{"compound": "CuInP2S6-type monolayer of AgBiP2Se6 in its polar form", "system": "the polar form is taken with its dipole pointing up, in an applied vertical field D/ε0, positive upward, atoms held fixed, steps are vacuum above minus below, without the applied field's own drop", "method": "PBEsol", "remark": "not checked against measurements", "potential step under an external out-of-plane electric field of -2 V/nm [mV]": -926.8, "potential step under an external out-of-plane electric field of -1 V/nm [mV]": -366.9, "potential step under an external out-of-plane electric field of -0.4 V/nm [mV]": -30.9, "potential step under an external out-of-plane electric field of 0 V/nm [mV]": 193.0, "potential step under an external out-of-plane electric field of 0.4 V/nm [mV]": 416.9, "potential step under an external out-of-plane electric field of 1 V/nm [mV]": 752.8}